Simulation summary

At the ωB97M-V//PBE0-D3(BJ) level, the gas-phase reaction AsI3 + H2O → AsI2(OH) + HI (remark: not checked against measurements) shows a reaction enthalpy at 298 K of 42.6 kJ/mol, a Gibbs energy of reaction at 298 K and 1 bar of 40 kJ/mol, a Gibbs energy of reaction at 500 K and 1 bar of 37 kJ/mol and a Gibbs energy of reaction at 700 K and 1 bar of 33 kJ/mol. According to RPBE-D3//r2SCAN+rVV10, TiCl4 adsorbed on fluorinated MgO(111), with 13.1 bridging F per nm² (coverage 1.09 per nm², intact) (remark: not checked against measurements) has an adsorption energy (negative if bound) of -0.44 eV. At the r²SCAN level, a free-standing (100) slab, 0.16 nm thick, of Mo (#229) (1 atomic layer, 300 K, current along [001]) (remark: not checked against measurements; the relaxation wasn't fully converged; magnetic here, unlike the bulk, perhaps spuriously) shows a ballistic conductance per width (Fermi level shifted by -0.2 eV) of 3.86 G₀/nm, a ballistic conductance per width (Fermi level shifted by -0.1 eV) of 3.91 G₀/nm, a ballistic conductance per width (Fermi level shifted by +0.1 eV) of 3.60 G₀/nm and a ballistic conductance per width (Fermi level shifted by +0.2 eV) of 3.46 G₀/nm. According to optB88-vdW//rev-vdW-DF2, the bond-breaking step that turns adsorbed CH₃CH(CH₃)NCHCHNC(CH₂)CH₃ into adsorbed CH₃CH(CH₃)NCHCHNC(CH)CH₃ plus hydrogen adatom on Al/Ni-terminated NiAl(110) (remark: not checked against measurements) has a reaction energy (each species adsorbed separately) of 0.04 eV. At the r2SCAN+rVV10 level, one Nb atom on free-standing graphene with a six-atom hole (one ring) whose 6 rim atoms are replaced by O (where it lands) shows a Bader charge of Nb of 0.91 e and a shortest Nb-O distance of 2.27 Å. According to HSE06 on r2SCAN geometries, an O atom (bonded to 3 In; 2.04 Å from the defect) at interstitial H (charge -1; as a hydroxyl; nearest metals In at 2.7 Å, In at 2.7 Å, In at 2.8 Å, In at 3.0 Å and In at 3.1 Å) in a-In₂O₃ (remark: such values missed their lab check; a learned potential made the glass; it may ionize in a larger cell; metals trap two of the electrons, and in HSE06 such forms are almost never as stable as charge +1) has a quadrupole coupling C_Q of ¹⁷O of 4.30 MHz. At the optB88-vdW//r2SCAN+rVV10 level, the reaction [C2H5O]* + Mo(PhEt)2 → [C2H5O]Mo(PhEt)* + PhEt (Mo(PhEt)2 = bis(ethylbenzene)molybdenum) at a full inhibitor layer of ethanol (bound by EtOH → C2H5O* + ½ H2; 6.7 per nm²) on bare W(110) (1.48 nm² cell) (remark: not checked against measurements; from a constrained structure, not a true saddle; its electronic state is in doubt) shows a transition-state energy (relative to the separated reactants) of 4.96 eV and an activation barrier (from the adsorbed state) of 5.91 eV. According to HSE06, Nᵢ in wurtzite AlN (#186) (charge -2, spin 1/2, about Cs symmetry, nucleus: Al with 4 N at 1.75 to 1.92 Å, 1.75 Å from the atom with the most spin) (remark: this charge is never the stable one; the isotropic part lacks core polarization) has a principal ²⁷Al hyperfine value (smallest in size) of -12.0 MHz, a principal ²⁷Al hyperfine value (middle in size) of -19.4 MHz and a principal ²⁷Al hyperfine value (largest in size) of -19.8 MHz.